{"compound": "LaPdAuSn2", "space_group": "#11", "method": "DFT-r2SCAN", "absorption cross section per unit volume of a small sphere in water from 400 to 700 nm [μm²/μm³]": 19, "absorption cross section per unit volume of a small sphere in water from 700 to 1350 nm [μm²/μm³]": 7.5}
{"compound": "Ti3Zn2", "space_group": "#139", "method": "DFT-r2SCAN", "absorption cross section per unit volume of a small sphere in water from 400 to 700 nm [μm²/μm³]": 15, "absorption cross section per unit volume of a small sphere in water from 700 to 1350 nm [μm²/μm³]": 4.7}